DFT results

A (11-20) slab of MgZn2P2 (P-3m1) (5.9 Å film) was studied in hybrid DFT (HSE06), where its E_surf equals 0.88 J/m².

The (001) surface of HfTi5In6 (Immm) (12.6 Å film) was studied in optB88-vdW (remark: doubtful: it includes the strain energy of another functional's geometry), where its E_surf equals 1.31 J/m².

Within hybrid DFT (HSE06), a (100) slab of Ta5Mo4 (I4/mmm) (9.6 Å film) (remark: doubtful: it includes the strain energy of another functional's geometry) is found to have an E_surf of 3.73 J/m².

A (11-20) slab of ordered Cd0.2Zn0.8S0.4Se0.6 (R3m) (6.0 Å film) was studied in r2SCAN+SOC (remark: doubtful: it includes the strain energy of another functional's geometry), where its E_surf equals 0.46 J/m².

Within mBEEF, a (001) slab of HfAuIn (Cmcm) (6.8 Å film) (remark: doubtful: it includes the strain energy of another functional's geometry) is found to have an E_surf of 1.18 J/m².

A (110) slab of Sc4RhGa3 (P4/mmm) (11.6 Å film) was studied in DFT (r2SCAN), where its E_surf equals 1.33 J/m².

Within HISS, a (10-11) slab of Pt2PdIn4 (R-3m) (3.6 Å film) (remark: doubtful: it includes the strain energy of another functional's geometry) is found to have an E_surf of 0.79 J/m².

Within BEEF-vdW, the (100) surface of Ti2VGe2 (P4/mbm) (9.8 Å film) (remark: doubtful: it includes the strain energy of another functional's geometry) is found to have an E_surf of 2.21 J/m².

Within DFT-PBEsol, a (100) slab of NbIr2Cu (I4/mmm) (7.9 Å film) is found to have an E_surf of 3.02 J/m².

Within DFT (r2SCAN), a (100) slab of U2Ir2In (P4/mbm) (3.8 Å film) (remark: doubtful: it includes the strain energy of another functional's geometry) is found to have an E_surf of 1.60 J/m².

A (001) slab of Ba4PoI4 (C2/m) (10.4 Å film) was studied in PET-MAD-S 1.6 (machine-learned potential), where its E_surf equals 0.18 J/m².

A (11-20) slab of Mg2YAs2 (P-3m1) (10.7 Å film) was studied in BEEF-vdW (remark: doubtful: it includes the strain energy of another functional's geometry), where its E_surf equals 0.84 J/m².